DFT results

CH2OH* → HCHO* + H* on the Al-terminated Ni2Al3(10-11) surface by r2SCAN+rVV10//rev-vdW-DF2 (remark: the same calculation in rev-vdW-DF2 missed its lab check) -> reaction barrier measured from the adsorbed reactant 0.74 eV
Ta(CH3)2* → Ta(CH2)(CH3)* + H* on the N-terminated ε-TaN(10-11) surface by optB88-vdW//rev-vdW-DF2 (remark: the same calculation in rev-vdW-DF2 missed its lab check) -> reaction barrier measured from the adsorbed reactant 0.47 eV
the reaction CCC* → C2* + C* on Al-terminated D023-ZrAl3(110) by rev-vdW-DF2 (remark: this method missed its lab check; the surface itself rearranges) -> reaction barrier measured from the adsorbed reactant 2.18 eV
reaction Ir(EtCp)(chd)* → Ir(EtCp)* + chd* on Ir(111) precovered with 5.6 NH per nm², 1.61 nm² cell, chd: 1,3-cyclohexadiene by RPBE//rev-vdW-DF2 (remark: the layer rearranges into a lower form than its reference; the surface itself rearranges; counts from the reactant's rearranged layer; the top may be too high, as its layer is in a higher form than the reactant's; the search may have missed a lower arrangement of the layer; DFT didn't follow the whole path; the reactant is unbound in this method, so this means little) -> reaction barrier measured from the adsorbed reactant 2.58 eV
reaction AlCl3* → AlCl2* + Cl* on Al-terminated θ-CuAl2(001) precovered with 2.2 acac per nm², 1.83 nm² cell, acac: acetylacetonate by r2SCAN+rVV10//rev-vdW-DF2 (remark: the same calculation in rev-vdW-DF2 missed its lab check on clean surfaces' barriers; the surface itself rearranges; the layer rearranges into a lower form than its reference; the saddle has no imaginary mode on a rigid slab; counts from the reactant's rearranged layer; the top may be too high, as its layer is in a higher form than the reactant's) -> reaction barrier measured from the adsorbed reactant 0.33 eV
reaction NiCp(NO)* → Ni(cyclo[CCHCHCHCH])(NO)* + H* on Ni-terminated δ-Ni2Si(100) (axes b < a < c) precovered with 13.4 Si per nm², in-plane cell area 1.05 nm² by optB88-vdW//rev-vdW-DF2 (remark: the same calculation in rev-vdW-DF2 missed its lab check on clean surfaces' barriers; an adsorbed state may be short-lived; the surface itself rearranges) -> reaction barrier measured from the adsorbed reactant 1.83 eV
breakdown of Al(CH3)2Cl already adsorbed on Al/Ru-terminated RuAl(110) into Al(CH3)Cl* and CH3* by RPBE//rev-vdW-DF2 (remark: it probably has a faster way to split) -> reaction barrier measured from the adsorbed reactant 0.12 eV, transition-state energy relative to the gas-phase reactant -0.72 eV
loss of SiH3 from adsorbed Si3H8, giving SiH3SiH2* and SiH3*, on Si-terminated NbSi2(10-12) already carrying 7.8 CH3O per nm², in-plane cell area 1.53 nm² by rev-vdW-DF2 (remark: this method missed its lab check on clean surfaces' barriers; the surface itself rearranges; an adsorbed state may be short-lived; it may split as it lands; only an estimate, as no saddle converged) -> reaction barrier measured from the adsorbed reactant 2.63 eV
MeCp-forming step cyclo[C(CH3)(SiCl2)CHCHCHCH]* → MeCp* + SiCl2* on Sc/Si-terminated ScSi (010) (axis lengths c < a < b) by RPBE//rev-vdW-DF2 (remark: the path may rise further; the barrier may be far too high, as the path may not begin at the reactant's lowest pose; only an estimate, as no saddle converged; further bonds break past the saddle; the top lies below the separated reactants or products) -> reaction barrier measured from the adsorbed reactant -0.06 eV
reaction Ni(iPr-dad)2* → Ni(iPr-dad)* + iPr-dad* on Al/Ni-terminated NiAl(110) precovered with 7.3 CH3 per nm², 1.64 nm² cell, iPr-dad: 1,4-diisopropyl-1,4-diazabutadiene by rev-vdW-DF2 (remark: this method missed its lab check on clean surfaces' barriers) -> reaction barrier measured from the adsorbed reactant 2.09 eV, transition-state energy relative to the gas-phase reactant 1.33 eV
reaction Ru(cymene)(chd)* → Ru(cyclo[CH2CHCHCHCHCH])(cymene)* + H* on Ru(10-15) precovered with 5.9 CO per nm², 1.69 nm² cell, chd: 1,3-cyclohexadiene, cymene: p-cymene by rev-vdW-DF2 (remark: this method missed its lab check on clean surfaces' barriers; an adsorbate's ring lies on the surface, and has nearly left its metal; the barrier may be too high, as the path starts above the reactants' lowest state) -> reaction barrier measured from the adsorbed reactant 0.37 eV
SiCl3–Cl bond-breaking step SiCl4* → SiCl3* + Cl* on Si-terminated TaSi2(10-12) with 6.5 CH3O nm⁻² preadsorbed, in-plane cell area 1.53 nm² by r2SCAN+rVV10//rev-vdW-DF2 (remark: the same calculation in rev-vdW-DF2 missed its lab check on clean surfaces' barriers; the barrier may be too high, as the path starts above the reactants' lowest state; the surface itself rearranges; the layer rearranges into a higher form than its reference, and a lower one may exist; the barrier may be too low, as DFT didn't follow the whole path) -> reaction barrier measured from the adsorbed reactant 1.51 eV, transition-state energy relative to the gas-phase reactant 1.18 eV
breakdown of Hf(HCl)(NH)Cl3 already adsorbed on Hf/N-terminated HfN(100) into Hf(NH)Cl3* and HCl* by RPBE//rev-vdW-DF2 (remark: freeing the products takes more than this barrier; only an estimate, as no saddle converged; a reactant or product has no intact minimum) -> reaction barrier measured from the adsorbed reactant 0.06 eV
reaction MoH2(EtCp)2* → MoH(EtCp)2* + H* on Mo(110) precovered with 9.1 CO per nm², in-plane cell area 1.75 nm² by r2SCAN+rVV10//rev-vdW-DF2 (remark: the same calculation in rev-vdW-DF2 missed its lab check on clean surfaces' barriers; an adsorbate's ring lies on the surface, and has nearly left its metal; an adsorbed state may be short-lived) -> reaction barrier measured from the adsorbed reactant 0.38 eV
transfer of SiH3 from adsorbed cyclo[CH(SiH3)CHCHCHCH] to the Si-terminated HfSi(210) surface (axes b < c < a) to leave adsorbed cyclopentadienyl by optB88-vdW//rev-vdW-DF2 (remark: the same calculation in rev-vdW-DF2 missed its lab check) -> reaction barrier measured from the adsorbed reactant 0.43 eV, transition-state energy relative to the gas-phase reactant -1.45 eV
*BF3 → *BF2 + *F over Rh(100) by rev-vdW-DF2 (remark: this method missed its lab check) -> reaction barrier measured from the adsorbed reactant 0.74 eV, transition-state energy relative to the gas-phase reactant 0.54 eV
SiH4* decomposition to SiH3* + H* over Co/Si-terminated CoSi(100) with 13.7 atoms/nm² of predeposited silicon, in-plane cell area 1.17 nm² by optB88-vdW//rev-vdW-DF2 (remark: the same calculation in rev-vdW-DF2 missed its lab check on clean surfaces' barriers) -> reaction barrier measured from the adsorbed reactant 0.79 eV, E_TS − E(separately adsorbed products) 1.80 eV, transition-state energy relative to the gas-phase reactant 0.46 eV
Cl elimination from adsorbed RhCl3 to adsorbed RhCl2 on Si-terminated RhSi(011) (MnP-type, lattice axes b < a < c) carrying 8.2 I/nm², in-plane cell area 1.58 nm² by optB88-vdW//rev-vdW-DF2 (remark: the same calculation in rev-vdW-DF2 missed its lab check on clean surfaces' barriers; the layer rearranges into a higher form than its reference, and a lower one may exist; the saddle has no imaginary mode on a rigid slab) -> reaction barrier measured from the adsorbed reactant 0.67 eV
the reaction TaF5* → TaF4* + F* on Al-terminated Al3Ta(110) precovered with 2.9 C2H5 per nm², 1.4 nm² cell by optB88-vdW//rev-vdW-DF2 (remark: the same calculation in rev-vdW-DF2 missed its lab check on clean surfaces' barriers) -> reaction barrier measured from the adsorbed reactant 0.07 eV, E_TS − E(separately adsorbed products) 0.17 eV, transition-state energy relative to the gas-phase reactant -2.20 eV, difference in gas-referenced transition-state energy between the covered and clean surfaces (covered − clean) 0.02 eV
reaction Zn(Me-amd)* → Zn* + Me-amd* on Co(0001), Me-amd: N,N'-dimethylacetamidinate by optB88-vdW//rev-vdW-DF2 (remark: the same calculation in rev-vdW-DF2 missed its lab check; the saddle has no imaginary mode on a rigid slab) -> reaction barrier measured from the adsorbed reactant 0.11 eV
the reaction CH3F* → CH3* + F* on Si-terminated ZrSi2(021) (axes c < a < b) by RPBE//rev-vdW-DF2 (remark: a structure isn't fully relaxed; the reactant is unbound in this method, so this means little) -> reaction barrier measured from the adsorbed reactant 0.83 eV
SiH2Cl2(ad) → SiH2Cl(ad) + Cl(ad) on RuSi(110) (CsCl prototype, Ru/Si-terminated) with TMM precoverage 2.1 nm⁻², 0.97 nm² cell, tmm: trimethylenemethane by optB88-vdW//rev-vdW-DF2 (remark: the same calculation in rev-vdW-DF2 missed its lab check on clean surfaces' barriers; the surface itself rearranges; the layer rearranges into a higher form than its reference, and a lower one may exist; an adsorbed state may be short-lived; it may split as it lands; the barrier may be far too high, as the path may not begin at the reactant's lowest pose) -> reaction barrier measured from the adsorbed reactant 0.50 eV
the reaction CHCCHCH2CHC* → CCHCH2CHC* + CH* on Pt(111) by rev-vdW-DF2 (remark: this method missed its lab check; the saddle has no imaginary mode on a rigid slab) -> reaction barrier measured from the adsorbed reactant 0.93 eV
the reaction SiFCH3* → CH3* + SiF* on Si-terminated Mo5Si3(110) by r2SCAN+rVV10//rev-vdW-DF2 (remark: the same calculation in rev-vdW-DF2 missed its lab check) -> reaction barrier measured from the adsorbed reactant 1.56 eV
dissociation of adsorbed N(CH3)2 into adsorbed CH3NCH2 and H on the C-covered, Al-terminated Al3Ti(110) surface (11.4 C nm⁻²), in-plane cell area 1.4 nm² by r2SCAN+rVV10//rev-vdW-DF2 (remark: the same calculation in rev-vdW-DF2 missed its lab check on clean surfaces' barriers; the surface itself rearranges; an adsorbed state may be short-lived; the barrier may be too high, as the path starts above the reactants' lowest state; may include a further rebuilding of the surface) -> reaction barrier measured from the adsorbed reactant 1.33 eV
Al(CH3)3Cl* → Al(CH3)3* + Cl* on Al/Cu-terminated η2-CuAl(001) (axes b < c < a) by r2SCAN+rVV10//rev-vdW-DF2 (remark: the same calculation in rev-vdW-DF2 missed its lab check; the saddle has no imaginary mode on a rigid slab; an earlier saddle may be higher) -> reaction barrier measured from the adsorbed reactant 0.05 eV
reaction Si2Cl6* → 2 SiCl3* on Si-terminated PtSi(011) (axes b < a < c) precovered with 15.8 Si per nm², in-plane cell area 1.58 nm² by rev-vdW-DF2 (remark: this method missed its lab check on clean surfaces' barriers; the search may have missed a lower arrangement of the layer; DFT didn't follow the whole path) -> reaction barrier measured from the adsorbed reactant 0.66 eV, transition-state energy relative to the gas-phase reactant 0.06 eV
the reaction Mo((CH3)3CN)2(N(CH3)2)2* → Mo(CH3C(CH2)(CH3)N)((CH3)3CN)(N(CH3)2)2* + H* on Si-terminated tetragonal MoSi2(112) precovered with 3.6 I per nm², 1.65 nm² cell by rev-vdW-DF2 (remark: this method missed its lab check on clean surfaces' barriers; the barrier may be too high, as the path starts above the reactants' lowest state) -> reaction barrier measured from the adsorbed reactant 2.00 eV
reaction Al(CH$_{3}$CH(CH$_{2}$)CH$_{3}$)2(EtCp)* → Al(CH$_{3}$CH(CH$_{2}$)CH$_{3}$)(EtCp)* + CH$_{3}$CH(CH$_{2}$)CH$_{3}$* on Al/Ir-terminated IrAl(110) by rev-vdW-DF2 (remark: this method missed its lab check; an adsorbate's ring lies on the surface, and has nearly left its metal; only an estimate, as no saddle converged) -> reaction barrier measured from the adsorbed reactant 0.56 eV
W(CH3)6* → W(CH3)5* + CH3* step on Si-terminated tetragonal-phase WSi2(112) at a N(CH3)2 pre-coverage of 3.2 nm⁻², in-plane cell area 1.24 nm² by r2SCAN+rVV10//rev-vdW-DF2 (remark: the same calculation in rev-vdW-DF2 missed its lab check on clean surfaces' barriers) -> reaction barrier measured from the adsorbed reactant 0.36 eV, transition-state energy relative to the gas-phase reactant -0.29 eV, difference in gas-referenced transition-state energy between the covered and clean surfaces (covered − clean) 0.26 eV
dissociation of adsorbed CH2C(CH2)N into adsorbed CH2C(CH)N and H on Ni/Si-terminated NiSi(010) (b < a < c setting) by RPBE//rev-vdW-DF2 (remark: the surface itself rearranges) -> reaction barrier measured from the adsorbed reactant 1.31 eV
Si3H8(ads) → SiH3SiHSiH3(ads) + H(ads) on Si-terminated IrSi(011), axes b < a < c, at an Si precoverage of 7.6 nm⁻², in-plane cell area 1.57 nm² by optB88-vdW//rev-vdW-DF2 (remark: the same calculation in rev-vdW-DF2 missed its lab check on clean surfaces' barriers) -> reaction barrier measured from the adsorbed reactant 0.16 eV, E_TS − E(separately adsorbed products) 1.30 eV, transition-state energy relative to the gas-phase reactant -0.52 eV